DFT results

crystal  symmetry  case  theory  remark  V/N [A^3/atom]
CoNiO2  P2/m, No. 10  -  rigid-ion Morse (force field)  doubtful  9
MoCr6Co  P-6m2, No. 187  -  vdW-DF-cx  -  12
Pb2TiTaO6  P4/mmm  +0.5% uniaxial strain along [100]  SevenNet-l3i5 (machine-learned potential)  -  13
Ru2PtNi  P4/mmm, No. 123  -1.2% uniaxial strain along [100]  DFT-PBEsol  -  13
Ba2AsTaS6  R-3, No. 148  -  PET-OMat-S (machine-learned potential)  -  24
Au2GeS3  Cc, No. 9  -  SCAN  -  23
MgZnO2  R-3m, No. 166  -  PET-OMat-S (machine-learned potential)  -  10
B2NP  P-6m2, No. 187  -  vdW-DF  -  13